Calculated properties

bare Ru(0001), surface Ru atom (bonded to 9 Ru, and to Si of the adsorbate; level with the adsorbate-free surface's top heavy atom; one of 2 alike) beside intact adsorbed SiCl2, coverage 0.99 per nm² / PBEsol ΔSCF on r2SCAN+rVV10 geometries (remark: its lab check passed, but had no case like this; at best metastable, as a reacted form is lower) / Fermi-referenced Ru 3d5/2 XPS binding energy calibrated to a single measured peak: 279.58 eV / EB(Ru 3d5/2) − EB(substrate Ru 3d5/2): -0.41 eV
bare RuAl(110) surface, surface Ru atom (bonded to 6 Al and 4 Ru, and to Sn of the adsorbate; level with the adsorbate-free surface's top heavy atom) beside reacted SnCl4 (split into Cl2Sn (on Ru) and 2 × Cl (on Al and Ru)), coverage 1.00 × 10¹⁴ cm⁻² / RPBE ΔSCF on r2SCAN+rVV10 geometries (remark: its lab check passed, but had no case like this; its calibration, in a metal, may not carry over; other products may be lower) / Fermi-referenced Ru 3d5/2 XPS binding energy calibrated to a single measured peak: 278.84 eV